First-principles data

## clean copper (111) surface, reaction [C6H5N]H* + RuO4 → [C6H5N]ORuO2(OH)* at a full inhibitor layer of aniline (bound by aniline → C6H6N* + ½ H2; 5.4 per nm²), 1.48 nm² cell, gas at 10 Pa
transition-state theory on optB88-vdW//r2SCAN+rVV10 results
remark: not checked against measurements; with estimated vibrations
log10 of the site-normalized net reaction rate in s⁻¹ at 150 °C, with competing channels neglected: -0.3
log10 of the site-normalized net reaction rate in s⁻¹ at 250 °C, with competing channels neglected: -0.5
log10 of the site-normalized net reaction rate in s⁻¹ at 350 °C, with competing channels neglected: -2.3

## native copper oxide modeled as Cu2O(100) with 5.6 bridging OH nm⁻², reaction C4H9S* + H2 → BuSH + H* at a full inhibitor layer of butanethiol (bound by BuSH + OH* → C4H9S* + H2O; 5.6 per nm²), 1.43 nm² cell
r2SCAN+rVV10 results
H–S separation at the saddle point for the bond that forms: 1.59 Å
H–Cu separation at the saddle point for the bond that forms: 1.48 Å
interatomic H–H distance at the TS for a bond that breaks: 1.23 Å
shorter of the two scissile sulfur–copper bond distances at the transition state: 2.16 Å
sulfur–copper distance in the transition state for the longer of the two such bonds broken in the reaction: 3.33 Å
lower limit of the transition-state imaginary frequency: 499 cm⁻¹

## beta-Ga2O3, manganese at an interstitial site
HSE06 results
remark: a lower state may be missing; less sure for a partly filled d or f shell; the host's gap may be too narrow; this method missed its lab check
(4+/2+) defect level above the top of the valence band: 1.47 eV
(4+/2+) defect level below the bottom of the conduction band: 2.75 eV
(2+/+) defect level above the top of the valence band: 4.06 eV
(2+/+) defect level below the bottom of the conduction band: 0.17 eV

## polar orthorhombic (Pca21) ZrO2 with La on 12.5% of the cation sites and compensating vacancies on 3.12% of the O sites, (001) film at +2% biaxial strain, one quasi-random Zr28La4O62 cell, single domain, axis 1 the long one and 3 along the polarization as counted from fluorite
r2SCAN+rVV10 results
remark: not checked against measurements; the polar phase is strongly distorted
d33,f along the film normal: -1.76 pm/V

## Ti impurity at the bcc Mo Σ9 (114)[1-10] symmetric tilt GB, 1.19 solute atoms per nm²
RPBE results
remark: the same calculation in r2SCAN missed its lab check
segregation energy at the most stable site, relative to the most stable site in bulk Mo (negative = bound): -0.26 eV

## Si-terminated HfSi(210) (lattice constants b < c < a) with adsorbed C2H6
detailed balance with unit sticking on optB88-vdW//rev-vdW-DF2 results
remark: the same calculation in rev-vdW-DF2 missed its lab check on binding energies
log10 of the desorption rate constant in s⁻¹ at 200 °C: 10.6
log10 of the desorption rate constant in s⁻¹ at 300 °C: 11.2
log10 of the desorption rate constant in s⁻¹ at 400 °C: 11.7

## N2H4* → NH2NH* + H* on Ir(111) already carrying 7.8 × 10¹⁴ F adatoms/cm², 1.03 nm² cell
rev-vdW-DF2 results
remark: not checked against measurements
ΔrE for separately adsorbed species: 0.56 eV

## interstitial H near the interface of HfO2/SiO2 on Si0.75Ge0.25(001) strained to Si, 0.7 Å into the amorphous SiO2 from interface 4, the lower (001) face of Si0.75Ge0.25 against SiO2, bonded to 1 O at charge +1, bonded to 1 Si at charge -1
r2SCAN results
remark: one site in one model; shallow levels aren't counted; its depth differs with its charge
charge state with the lowest formation energy at every Fermi level in the Si0.75Ge0.25 gap: -1 e

## the reaction Al(CH3)2I* → Al(CH3)2* + I* on Al-terminated Al3Ti(110)
rev-vdW-DF2 results
remark: this method missed its lab check; an adsorbate has partly split; no saddle, as the path falls straight to the products; further bonds break past the saddle; the top lies below the separated reactants or products
E_max(proposed path) − E(adsorbed reactant): -0.04 eV

## a-WO3 with 4.1 OH/nm² (W native oxide model), reaction MoCl5 → MoCl4* + Cl*, 1.46 nm² cell
rev-vdW-DF2//r2SCAN+rVV10 results
remark: r2SCAN+rVV10 missed its lab check on barriers; one patch of a glass that a learned potential made; the saddle may be that of another motion
Ea from the adsorbed state: 0.65 eV
ETS − E(separated reactants): -0.55 eV

## gaseous RhOI, name: iodooxorhodium
ωB97M-V//ωB97X-D3(BJ) results
remark: spin-contaminated
I 5p character of the orbital vacated on vertical ionization: 86 %
Rh 4d character of the orbital vacated on vertical ionization: 12 %
root-mean-square (RMS) radius of the orbital from which the electron is removed in vertical ionization: 1.7 Å

## clean (111) surface of platinum, one impact of a neutral 6.8 eV Xe atom, incident at 30° from the normal, on a line that passes 1.27 Å from Pt at the top and 1.59 Å from Pt at the top, slab at 0 K, depths below the host's highest atom, negative above it
r2SCAN molecular dynamics results
remark: one trajectory, not a mean
projectile depth in the 120.9 fs snapshot: -1.70 Å
projectile depth in the 156.9 fs snapshot: -1.96 Å
projectile depth in the 192.9 fs snapshot: -2.43 Å
projectile depth in the 228.9 fs snapshot: -2.95 Å
projectile depth in the 300.9 fs snapshot: -3.99 Å
projectile depth in the 336.9 fs snapshot: -4.50 Å